AcBrCl$_{2}$ [Pm] / r²SCAN+rVV10 / second-order elastic constant C$_{44}$ 24.6 GPa / second-order elastic constant C$_{55}$ 12.0 GPa / second-order elastic constant C$_{66}$ 24.3 GPa / second-order elastic constant C$_{15}$ 0.5 GPa / second-order elastic constant C$_{25}$ 0.7 GPa / second-order elastic constant C$_{35}$ 0.7 GPa
K$_{2}$Mn(SeO$_{4}$)$_{2}$·2H$_{2}$O [P$\bar{1}$] / r²SCAN+U / second-order elastic constant C$_{11}$ 88.8 GPa / second-order elastic constant C$_{12}$ 31.1 GPa / second-order elastic constant C$_{13}$ 19.9 GPa / second-order elastic constant C$_{22}$ 45.4 GPa / second-order elastic constant C$_{23}$ 17.3 GPa / second-order elastic constant C$_{33}$ 54.4 GPa
Mn$_{2}$Sr$_{2}$O$_{5}$ [Pbam] / r²SCAN+U / second-order elastic constant C$_{11}$ 194 GPa / second-order elastic constant C$_{12}$ 68.2 GPa / second-order elastic constant C$_{13}$ 72.2 GPa / second-order elastic constant C$_{22}$ 190 GPa / second-order elastic constant C$_{23}$ 83.4 GPa / second-order elastic constant C$_{33}$ 281 GPa
La5Co2 [C2/c] / DFT (r2SCAN) / second-order elastic constant C$_{46}$ -1.5 GPa
CrGaPt$_{2}$O$_{8}$ [Cmmm] / DFT (r2SCAN) / second-order elastic constant C$_{11}$ 566 GPa / second-order elastic constant C$_{12}$ 48.6 GPa / second-order elastic constant C$_{13}$ 131 GPa / second-order elastic constant C$_{22}$ 405 GPa / second-order elastic constant C$_{23}$ 192 GPa / second-order elastic constant C$_{33}$ 509 GPa
Fe$_{2}$WB$_{4}$ [Immm] / DFT (r2SCAN) / second-order elastic constant C$_{44}$ 178 GPa / second-order elastic constant C$_{55}$ 212 GPa / second-order elastic constant C$_{66}$ 224 GPa
CuRhCoHf [Pmmm] / DFT (r2SCAN) / second-order elastic constant C$_{44}$ 118 GPa / second-order elastic constant C$_{55}$ 110 GPa / second-order elastic constant C$_{66}$ 129 GPa
Cu$_{2}$Mg$_{3}$As$_{3}$O$_{12}$ [C2/c] / DFT (r2SCAN) / second-order elastic constant C$_{44}$ 25.1 GPa / second-order elastic constant C$_{55}$ 58.2 GPa / second-order elastic constant C$_{66}$ 58.1 GPa / second-order elastic constant C$_{15}$ 34.0 GPa / second-order elastic constant C$_{25}$ 13.0 GPa / second-order elastic constant C$_{35}$ -11.5 GPa
Tl$_{2}$SiSeS$_{2}$ [P$\bar{1}$] / r²SCAN+rVV10 / second-order elastic constant C$_{24}$ -8.9 GPa / second-order elastic constant C$_{25}$ -2.2 GPa / second-order elastic constant C$_{26}$ -0.2 GPa / second-order elastic constant C$_{34}$ 7.4 GPa / second-order elastic constant C$_{35}$ -4.0 GPa / second-order elastic constant C$_{36}$ -3.5 GPa
SrPdIn5 [P4/mmm] / DFT (r2SCAN) / second-order elastic constant C$_{11}$ 98.4 GPa / second-order elastic constant C$_{12}$ 28.4 GPa / second-order elastic constant C$_{13}$ 33.3 GPa / second-order elastic constant C$_{33}$ 86.8 GPa / second-order elastic constant C$_{44}$ 24.0 GPa / second-order elastic constant C$_{66}$ 27.9 GPa
Al$_{2}$CaGe$_{2}$O$_{8}$ [P$\bar{3}$] / DFT (r2SCAN) / second-order elastic constant C$_{11}$ 181 GPa / second-order elastic constant C$_{12}$ 85.9 GPa / second-order elastic constant C$_{13}$ 55.5 GPa / second-order elastic constant C$_{33}$ 157 GPa / second-order elastic constant C$_{44}$ 32.5 GPa / second-order elastic constant C$_{14}$ 1.2 GPa
C$_{16}$H$_{10}$AgClN$_{4}$O$_{6}$ [P$\bar{1}$] / r²SCAN+rVV10 / second-order elastic constant C$_{44}$ 7.7 GPa / second-order elastic constant C$_{55}$ 8.0 GPa / second-order elastic constant C$_{66}$ 14.6 GPa / second-order elastic constant C$_{14}$ -5.0 GPa / second-order elastic constant C$_{15}$ 5.0 GPa / second-order elastic constant C$_{16}$ -8.9 GPa
C$_{24}$H$_{22}$Cl$_{2}$N$_{4}$O$_{6}$ [P$\bar{1}$] / r²SCAN+rVV10 / second-order elastic constant C$_{44}$ 9.1 GPa / second-order elastic constant C$_{55}$ 7.3 GPa / second-order elastic constant C$_{66}$ 7.9 GPa / second-order elastic constant C$_{14}$ -0.1 GPa / second-order elastic constant C$_{15}$ -3.0 GPa / second-order elastic constant C$_{16}$ -2.0 GPa
La$_{4}$Ba$_{2}$Sb$_{3}$O$_{2}$ [I4/mmm] / r²SCAN+rVV10 / second-order elastic constant C$_{11}$ 104 GPa / second-order elastic constant C$_{12}$ 49.9 GPa / second-order elastic constant C$_{13}$ 28.3 GPa / second-order elastic constant C$_{33}$ 88.7 GPa / second-order elastic constant C$_{44}$ 23.8 GPa / second-order elastic constant C$_{66}$ 40.1 GPa
ZnYGe [P6$_{3}$/mmc] / DFT (r2SCAN) / second-order elastic constant C$_{11}$ 202 GPa / second-order elastic constant C$_{12}$ 61.7 GPa / second-order elastic constant C$_{13}$ 39.0 GPa / second-order elastic constant C$_{33}$ 128 GPa / second-order elastic constant C$_{44}$ 59.9 GPa
CsSb$_{2}$Se$_{4}$ [P$\bar{1}$] / r²SCAN+rVV10 / second-order elastic constant C$_{44}$ 20.4 GPa / second-order elastic constant C$_{55}$ 12.9 GPa / second-order elastic constant C$_{66}$ 12.7 GPa / second-order elastic constant C$_{14}$ 0.1 GPa / second-order elastic constant C$_{15}$ 0.6 GPa / second-order elastic constant C$_{16}$ 7.4 GPa
C$_{8}$H$_{24}$MnN$_{2}$Se$_{10}$Sn$_{4}$ [I$\bar{4}$] / r²SCAN+rVV10 / second-order elastic constant C$_{16}$ 0.8 GPa
AuBiSrTe$_{3}$ [P2$_{1}$/m] / r²SCAN+rVV10 / second-order elastic constant C$_{11}$ 41.6 GPa / second-order elastic constant C$_{12}$ 24.7 GPa / second-order elastic constant C$_{13}$ 34.7 GPa / second-order elastic constant C$_{22}$ 76.4 GPa / second-order elastic constant C$_{23}$ 28.0 GPa / second-order elastic constant C$_{33}$ 48.8 GPa
La$_{4}$As$_{2}$N$_{2}$Se [C2/m] / r²SCAN+rVV10 / second-order elastic constant C$_{46}$ -4.1 GPa
TaMgBaN$_{3}$ [Cmcm] / DFT (r2SCAN) (remark: elastically unstable) / second-order elastic constant C$_{44}$ 60.9 GPa / second-order elastic constant C$_{55}$ -5.9 GPa / second-order elastic constant C$_{66}$ 48.2 GPa
ZnCu$_{2}$Nb [P4/mmm] / DFT (r2SCAN) / second-order elastic constant C$_{11}$ 184 GPa / second-order elastic constant C$_{12}$ 140 GPa / second-order elastic constant C$_{13}$ 134 GPa / second-order elastic constant C$_{33}$ 188 GPa / second-order elastic constant C$_{44}$ 105 GPa / second-order elastic constant C$_{66}$ 43.5 GPa
orthorhombic SnSe [Pnma] / r²SCAN+rVV10 / second-order elastic constant C$_{44}$ 35.8 GPa / second-order elastic constant C$_{55}$ 21.3 GPa / second-order elastic constant C$_{66}$ 18.7 GPa
SnNb$_{2}$Ta [P4$_{2}$/mmc] / DFT (r2SCAN) / second-order elastic constant C$_{11}$ 291 GPa / second-order elastic constant C$_{12}$ 133 GPa / second-order elastic constant C$_{13}$ 112 GPa / second-order elastic constant C$_{33}$ 310 GPa / second-order elastic constant C$_{44}$ 34.6 GPa / second-order elastic constant C$_{66}$ 25.9 GPa
Mg2Ga3Al3 [Pmmm] / DFT (r2SCAN) / second-order elastic constant C$_{44}$ 25.0 GPa / second-order elastic constant C$_{55}$ 19.3 GPa / second-order elastic constant C$_{66}$ 28.4 GPa